Computed values

GaCl3 (space group C2/m), (20-1) surface, against: GaAs
functional: HSE06, as a correction to r2SCAN+rVV10
remark: about 0.4 eV less on a face of like energy
HSE06 depth of the valence band maximum below the vacuum level: 8.97 eV
EA (HSE06): 3.52 eV

Ru2Ta3O10 (space group P42/mnm)
functional: r2SCANh
mean atomic volume: 11.3 A^3/atom

(010)-oriented WVNaRb4O4F8 surface (space group Cm)
functional: r2SCAN+rVV10
surface energy σ: 0.42 J m⁻²

CuTi2N (space group P6_3/mmc)
functional: a learned potential, on a structure that the potential relaxed and DFT didn't
MLIP-relaxed volume (no DFT relaxation): 12.42 A^3/atom
MLIP formation energy (MLIP-relaxed structure, no DFT relaxation): -0.894 eV atom⁻¹
MLIP energy above competing phases (MLIP-relaxed structure, no DFT relaxation): 107 meV per atom

Nd8O9Se3 (space group C2/m)
functional: r2SCAN meta-GGA
modulus of rigidity: 51 GPa
modulus of elasticity in tension: 130 GPa

GaZn2RbS4 (space group C2/c)
functional: r2SCAN meta-GGA
mean atomic volume: 23.1 A^3/atom

AgHgVO4 (space group C2/c)
functional: r2SCAN meta-GGA
formation enthalpy: -1.45 eV atom⁻¹

Ba10Ge2O11 (space group R-3m)
functional: r2SCAN+rVV10
net magnetization: 0.00 Bohr magnetons per atom

MgPb2Cl6 (space group P-3)
functional: r2SCAN+rVV10
formation enthalpy: -1.68 eV atom⁻¹

TaInO3 (space group Fd-3m)
functional: r2SCAN meta-GGA
modulus of rigidity: 84 GPa
modulus of elasticity in tension: 210 GPa

Ti24Ta2O53 (space group C2)
functional: r2SCAN+U
remark: the crystal is unstable
energy cost of O2 loss: 1.30 eV per molecule

Al3La2Si3 (space group P3m1)
functional: r2SCAN meta-GGA
formation enthalpy: -0.56 eV atom⁻¹

GdBi15Te15Se16S (space group P1)
functional: r2SCAN+rVV10
formation enthalpy: -0.36 eV atom⁻¹

CdZn2Sn3N6 (space group I-4), (112) surface
functional: r2SCAN+rVV10
remark: may be polar
surface energy σ: 2.00 J m⁻²

AlGa7Li5NaSb2Te12 (space group P1)
functional: r2SCAN meta-GGA
formation enthalpy: -0.67 eV atom⁻¹

(151)-oriented PbInPtPd surface (space group Cmcm)
functional: DFT (PBEsol)
E_vac − EF: 4.44 eV